DFT results

PBEsol on r2SCAN+rVV10 geometries predicts that a free-standing (001) film of 8 cation layers cut from polar orthorhombic (Pca21) HfO2 (polar axis c, with 1 × (F⁻ added on the positive face and O replaced by F on the negative face) per 26 Å² cell) (remark: not checked against measurements; rough, as the bare film leaves this phase) has a per-pair energy of placing charges on the bare film's surfaces by reaction with HF and elimination of H2O (negative means energetically favourable) of -1.048 eV.
r2SCAN+rVV10 gives an unsupported (011) nanosheet comprising 8 cationic layers of m-Hf0.5Zr0.5O2 (P21/c) (alternating Hf and Zr planes, bare surfaces) (remark: this method missed its lab check) a (d_1,2 − d_bulk)/d_bulk for cation planes numbered from the surface (mean over both sides of the slab) of -17.5 %, a (d_2,3 − d_bulk)/d_bulk for cation planes numbered from the surface (mean over both sides of the slab) of 6.1 %, a (d_3,4 − d_bulk)/d_bulk for cation planes numbered from the surface (mean over both sides of the slab) of -3.5 % and a (d_4,5 − d_bulk)/d_bulk for cation planes numbered from the surface (mean over both sides of the slab) of 1.7 %.
r2SCAN+rVV10 gives Ni adatom on a free-standing 1H-MoTe2 monolayer with a V_Te2 column vacancy (top and bottom Te of the same column missing) (remark: this method missed its lab check) a maximum binding energy over all sites, relative to the free atom (positive = bound) of 3.82 eV, a transition-state energy for penetration relative to the free atom of -3.21 eV, an adsorption energy at the most stable site relative to bulk Ni, negative if more stable than the bulk of 1.02 eV and a saddle-point energy for Ni permeation through the sheet, relative to bulk Ni of 1.64 eV.
rev-vdW-DF2 predicts that O2 over a complete fcc-hollow H adlayer on Ru(0001) (molecularly adsorbed at 0.99 per nm²) (remark: at best metastable, as a reacted form is lower in r2SCAN+rVV10; a bond of the surface opens) has a shortest O-Ru bond length between adsorbate and surface of 2.03 Å.